Task: estimate the HSE06 result for a defect pair of Sr replacing La and F replacing O in hexagonal La2O3 (space group P-3m1, trigonal) (charge +1, spin 1/2, on the O site with 6 La at a mean 2.73 Å, about C1 symmetry, nucleus: La with 7 O at 2.31 to 2.81 Å, 2.81 Å from the atom with the most spin) (remark: a lower, rearranged state exists; the isotropic part lacks core polarization).
Answer: isotropic ¹³⁹La hyperfine coupling a -21.0 MHz and axial ¹³⁹La hyperfine coupling b (A∥ = a + 2b) 5.46 MHz

Task: estimate the DD-PBE0 on HSE06 geometries result for La on Al's site next to a vacancy of O in alpha-Al2O3 (space group R-3c) (charge +1, spin 1/2, about C1 symmetry, nucleus: La with 10 O at 2.15 to 3.00 Å, part of the defect, 2.99 Å from the atom with the most spin) (remark: the isotropic part lacks core polarization).
Answer: isotropic ¹³⁹La hyperfine coupling a 556 MHz and axial ¹³⁹La hyperfine coupling b (A∥ = a + 2b) 76.1 MHz

Task: estimate the PBEsol on HSE06 geometries result for a defect pair of an O vacancy and La replacing Hf in ordered Hf0.5Zr0.5O2 (space group Pc, monoclinic) (polar orthorhombic phase, Hf and Zr in alternate (001) planes, charge -2, spin 1/2, on the O site with 2 Hf and 1 Zr at a mean 2.11 Å, about C1 symmetry, nucleus: La with 7 O at 2.33 to 2.89 Å, part of the defect, 3.53 Å from the atom with the most spin) (remark: hardly checked against measurements for such a metal; the isotropic part lacks core polarization).
Answer: isotropic ¹³⁹La hyperfine coupling a -17.0 MHz and axial ¹³⁹La hyperfine coupling b (A∥ = a + 2b) 6.74 MHz

Task: estimate the r2SCAN on HSE06 geometries result for a defect pair of an O vacancy and La replacing Zr in monoclinic ZrO2 (space group P21/c, monoclinic) (charge 0, spin 1/2, on the O site with 3 Zr at a mean 2.09 Å, about C1 symmetry, nucleus: La with 7 O at 2.24 to 3.13 Å, part of the defect, 3.38 Å from the atom with the most spin) (remark: hardly checked against measurements for such a metal; the isotropic part lacks core polarization).
Answer: isotropic ¹³⁹La hyperfine coupling a 358 MHz and axial ¹³⁹La hyperfine coupling b (A∥ = a + 2b) 38.9 MHz

Q: What does DD-PBE0 on HSE06 geometries give for a defect pair of La replacing Zr and La replacing Zr in zircon (ZrSiO4) (charge +2, spin 2, about C2 symmetry, nucleus: La with 8 O at 2.30 to 2.73 Å, part of the defect, 4.85 Å from the atom with the most spin, mean of 2 alike) (remark: the defect's images may have set the spin's place; the isotropic part lacks core polarization)?
A: The isotropic ¹³⁹La hyperfine coupling a is 3.34 MHz and the axial ¹³⁹La hyperfine coupling b (A∥ = a + 2b) is -2.56 MHz.